| crystal | symmetry | system | lab value | method | remark | result |
|---|---|---|---|---|---|---|
| hexagonal Y3MnAlS7 | P63 | bismuth-on-sulfur substitution (Bi_S) (site 3 of 3), 1/14 substitution | - | HSE06 hybrid DFT | not the ground state | computed maximum gap around the Fermi energy 0.982 eV; computed energy of the lowest unoccupied state relative to the highest occupied state 0.982 eV; M_tot per cell 9 μB; highest spin magnetic moment among all atomic sites 4.375 μB |
| triclinic BaAg2SiSTe3 | P1 | - | - | DSH | - | computed maximum gap around the Fermi energy 1.424 eV; computed energy of the lowest unoccupied state relative to the highest occupied state 1.424 eV |
| orthorhombic tantalum(V) oxide | Pmmn | - | Ta2O5 (phase not stated): band gap 3.9 eV | HSE06 hybrid DFT | - | computed maximum gap around the Fermi energy 3.848 eV; computed energy of the lowest unoccupied state relative to the highest occupied state 3.848 eV |
| ScAgSn2Se4 | P2/m | - | - | AK13 | - | computed maximum gap around the Fermi energy 0.536 eV; computed energy of the lowest unoccupied state relative to the highest occupied state 0.536 eV |
| orthorhombic Rb2P3 | Fmmm | - | - | SCAN+rVV10 | - | computed maximum gap around the Fermi energy 1.002 eV; computed energy of the lowest unoccupied state relative to the highest occupied state 1.002 eV |
| Ba2MgF6 | P-3m1 | H substituting for F, 1 in 18 | - | GW (G0W0 from r2SCAN) | - | computed maximum gap around the Fermi energy 8.887 eV; computed energy of the lowest unoccupied state relative to the highest occupied state 8.887 eV |
| trigonal InGa5P3As3 | P3m1 | neutral interstitial lithium (Li_i), 36-atom host supercell | - | HSE06 hybrid DFT | - | computed maximum gap around the Fermi energy 1.148 eV; computed energy of the lowest unoccupied state relative to the highest occupied state 0.000 eV |
| Tl4SiS4 | Cc | Cd substituting for Tl (site 1 of 4), 1 in 16 | undoped Tl4SiS4 (phase not stated): band gap 2.2 eV | DD-r2SCANH | doubtful | computed maximum gap around the Fermi energy 1.244 eV |